DFT results

At the DD-PBE0 on HSE06 geometries level, the ($\mathrm{Si_{B}}$ + $\mathrm{V_{B}}$) complex in zincblende boron nitride (charge -1, spin 1/2, about Cs symmetry, nucleus: B with 4 N at 1.52 to 1.59 Å, 1.52 Å from the atom with the most spin) shows an isotropic ¹¹B hyperfine coupling constant of -19.6 MHz, a dipolar hyperfine coupling T of ¹¹B (A∥ = a$_{iso}$ + 2T) of 3.05 MHz, a ¹¹B quadrupolar coupling constant C$_{Q}$ of 0.49 MHz and a N↑ − N↓ in the atom's Voronoi cell of -0.007 electrons.